DFT results

[r²SCAN+rVV10] methylated a-SiO2 representing SiOCH, with surface densities of 2.8 nm⁻² for Si-CH3 and 1.4 nm⁻² for OH, reaction MeSO3H → O3SMe* + H* (by O-H scission, opening one of the surface's Si-O bonds; MeSO3H = methanesulfonic acid), surface cell area 1.45 nm² (remark: one patch of a glass that a learned potential made; the slab may have a lower form): q_Bader of the reacting Si atom at the transition state = 3.34 e, q_Bader of the reacting H atom at the transition state = 0.64 e
[r²SCAN+rVV10] amorphous HfO2 with 6.7×10¹⁴ OH/cm², reaction C4H12NSi* + H2O → C4H13NOSi + H* at a full inhibitor layer of bis(dimethylamino)dimethylsilane (bound by SiMe2(NMe2)2 + H* → SiC4H12N* + C2H7N; 1.7 per nm²), surface cell area 1.19 nm² (remark: one patch of a glass that a learned potential made; the saddle covers only part of the step): q_Bader of the reacting Si atom at the transition state = 3.08 e, q_Bader of the reacting H atom at the transition state = 0.60 e
[r²SCAN+rVV10] β-Si3N4(0001) with NH2 and NH coverages of 6.0 and 6.0 nm⁻², etch step (*N)2(*NH)Si(SH) + HF(g) → (*N)2(*NH)SiF + H2S(g) (HF replacing SH), cell area 1.50 nm² (remark: charges from the smooth valence density): QTAIM charge of the reacting Si atom in the transition state = 2.99 e, QTAIM charge of the reacting S atom in the transition state = -0.03 e, QTAIM charge of the reacting F atom in the transition state = -0.84 e, QTAIM charge of the reacting H atom in the transition state = 0.06 e
[r²SCAN+rVV10] model native oxide of Cu: Cu2O(100), bridging OH coverage 5.6 per nm², reaction C3H9Si* + H2O → C3H10OSi + H* at a full inhibitor layer of (dimethylamino)trimethylsilane (bound by SiMe3(NMe2) + H* → SiC3H9* + C2H7N; 2.8 per nm²), surface cell area 1.43 nm²: q_Bader of the reacting Si atom at the transition state = 3.03 e, q_Bader of the reacting H atom at the transition state = 0.62 e